{"formula": "Be2Ge2P3Sb", "sg": "No. 5", "xc": "r²SCAN", "mass per unit volume [g/cm³]": 4.079, "avg. NN distance r_NN [angstrom]": 2.247, "unit-cell edge length a [angstrom]": 11.97, "cell parameter along the b axis [angstrom]": 5.357, "length of lattice vector c [angstrom]": 5.362, "β (conventional cell) [°]": 116.5}
{"formula": "NiIr", "sg": "No. 221", "xc": "PBEsol", "remark": "without LO-TO splitting", "ω_max(Γ) [cm^-1]": 241}
{"formula": "Cd4PbSe5", "sg": "No. 44", "xc": "PBEsol+D3(BJ)", "calculated E_g (direct) [eV]": 1.371}
{"formula": "Nb5MnAu4", "sg": "P4/mmm", "xc": "PET-OMat-S (machine-learned potential)", "formation energy from the elements [eV per atom]": -0.1}